Computed values

- unsupported 5-cation-layer (111) slab cleaved from ferroelectric o-HfO2 (Pca21), polarization along the c axis, (1×2) surface cell, 1 O²⁻ added to the positive side and 1 removed from the negative side per 90 Å²: one-shot HSE06 on r2SCAN+rVV10 orbitals and geometries (remark: not checked against measurements; the k-mesh can miss a band edge) electron affinity E_vac − EC on the side with positive bound polarization charge 2.38 eV, depth of the conduction band minimum below the vacuum level of the negative polar face 1.97 eV
- free-standing ZrO2 slab (parent phase: non-polar orthorhombic Pbcn, orientation: (011), cation layers: 7), Miller indices referred to a 5.0 × 5.6 × 5.2 Å cell, clean surface: r2SCAN+rVV10 (remark: not checked against measurements; the Pbcn crystal isn't quite a minimum; it may have no barrier to the lower form; only metastable; the k-mesh can miss a band edge) mean electron affinity of the two faces 1.67 eV